Computed values

the Ti<sub>3</sub>Nb(010) surface (space group Amm2) (9.5 Å thick) was studied in vdW-DF-cx, where its density of states within about 0.2 eV of the Fermi energy equals 1.449 states/eV per atom.
Within r2SCAN+SOC, the Sc<sub>6</sub>MoAs<sub>2</sub>(10-10) surface (space group P-62m) (12.6 Å thick) is found to have a density of states within about 0.2 eV of the Fermi energy of 0.759 states/eV per atom.
Within vdW-DF, the Au<sub>2</sub>In<sub>3</sub>(0001) surface (space group P6<sub>3</sub>/mmc) (13.2 Å thick) (remark: doubtful) is found to have a density of states within about 0.2 eV of the Fermi energy of 0.423 states/eV per atom.
the ZrCoSi(100) surface (space group P4/nmm) (13.0 Å thick) was studied in HSE06, where its density of states within about 0.2 eV of the Fermi energy equals 0.410 states/eV per atom.
Within vdW-DF2, the AlIrNiY$_2$(100) surface (space group Imm2) (4.1 Å film) (remark: doubtful) is found to have a density of states within about 0.2 eV of the Fermi energy of 0.756 states/eV per atom.
Within HSE06, the LaFeSi<sub>2</sub>(001) surface (space group Cmcm) (8.0 Å thick) is found to have a density of states within about 0.2 eV of the Fermi energy of 0.409 states/eV per atom, a degree of spin polarisation around E<sub>F</sub> of 0.67 % and a highest spin magnetic moment among all atomic sites of 2.785 μ_B.
Within r²SCAN, the (100) surface of MnFe2Ni (space group I4/mmm) (6.9 Å film) is found to have a density of states within about 0.2 eV of the Fermi energy of 0.819 states/eV per atom, a degree of spin polarisation around E<sub>F</sub> of -67.45 % and a highest spin magnetic moment among all atomic sites of 3.886 μ_B.
the WAl(110) surface (space group Fd-3m) (8.8 Å thick) was studied in PBEsol, where its density of states within about 0.2 eV of the Fermi energy equals 0.591 states/eV per atom.
AgIn<sub>3</sub> (space group P-6m2) was studied in AM05, where its density of states within about 0.2 eV of the Fermi energy equals 0.431 states/eV per atom and its average band velocity magnitude at E<sub>F</sub> equals 10.53 10⁵ m/s.
Within r²SCAN, ZrW<sub>2</sub>MoN<sub>2</sub> (space group P4mm) is found to have a density of states within about 0.2 eV of the Fermi energy of 0.626 states/eV per atom.
the Fe<sub>3</sub>CoNi(110) surface (space group P4mm) (3.5 Å thick) was studied in PBEsol, where its density of states within about 0.2 eV of the Fermi energy equals 1.145 states/eV per atom and its highest spin magnetic moment among all atomic sites equals 2.896 μ_B.
Within LDA, the (010) surface of Mo2SiGe3 (space group Cm) (8.2 Å film) is found to have a density of states within about 0.2 eV of the Fermi energy of 0.685 states/eV per atom.
The (100) surface of Ru4NiSi5 (space group C2/m) (17.6 Å film) was studied in HSE06, where its density of states within about 0.2 eV of the Fermi energy equals 0.317 states/eV per atom.
Within r2SCAN+SOC, ordered Mg<sub>0.2</sub>Zn<sub>0.8</sub>Zr (space group P4/mmm) is found to have a density of states within about 0.2 eV of the Fermi energy of 0.366 states/eV per atom.
the Sc<sub>5</sub>CN<sub>4</sub>(001) surface (space group I4/m) (6.7 Å thick) was studied in HSE06, where its density of states within about 0.2 eV of the Fermi energy equals 0.337 states/eV per atom.
Within r²SCAN, a (100) film of NbPt (~9 Å thick, outermost Nb replaced by V) is found to have a density of states within about 0.2 eV of the Fermi energy of 0.864 states/eV per atom, a degree of spin polarisation around E<sub>F</sub> of 22.33 % and a highest spin magnetic moment among all atomic sites of 2.276 μ_B.
The (001) surface of NbAu2 (space group I4/mmm) (6.0 Å film) was studied in HISS (remark: doubtful), where its density of states within about 0.2 eV of the Fermi energy equals 1.000 states/eV per atom.
Within r²SCAN, the (100) surface of Y2Au2Bi (space group P4/mbm) (3.9 Å film) is found to have a density of states within about 0.2 eV of the Fermi energy of 0.484 states/eV per atom.
YSc<sub>4</sub> (space group I4/m) was studied in PBEsol, where its density of states within about 0.2 eV of the Fermi energy equals 1.765 states/eV per atom, its Voigt–Reuss–Hill shear modulus equals 24.42 GPa, its VRH-averaged elastic modulus E equals 63.15 GPa, its C<sub>11</sub> equals 76.97 GPa, its C<sub>12</sub> equals 33.95 GPa and its C<sub>13</sub> equals 41.78 GPa.
the ordered TiTa<sub>0.5</sub>Nb<sub>0.5</sub>C<sub>2</sub>(110) surface (space group P4mm) (6.6 Å thick) was studied in GAM, where its density of states within about 0.2 eV of the Fermi energy equals 0.240 states/eV per atom.
Within MS0, the TiZn<sub>3</sub>(0001) surface (space group P6<sub>3</sub>/mmc) (6.4 Å thick) is found to have a density of states within about 0.2 eV of the Fermi energy of 0.734 states/eV per atom.
Within r²SCAN, a (001) film of Au<sub>3</sub>Ga<sub>2</sub>Al (approximately 10 Å in thickness, {001}-oriented in the parent tetragonal frame, silver in place of the outermost gold) is found to have a density of states within about 0.2 eV of the Fermi energy of 0.206 states/eV per atom.
Within HSE06, the Sc<sub>2</sub>Cu<sub>2</sub>Zn<sub>3</sub>(100) surface (space group C2/m) (4.2 Å thick) is found to have a density of states within about 0.2 eV of the Fermi energy of 0.556 states/eV per atom.
the Ti<sub>4</sub>TaFe<sub>5</sub>(110) surface (space group P4/mmm) (4.2 Å thick) was studied in PBEsol, where its density of states within about 0.2 eV of the Fermi energy equals 1.167 states/eV per atom, its degree of spin polarisation around E<sub>F</sub> equals -25.56 % and its highest spin magnetic moment among all atomic sites equals 1.635 μ_B.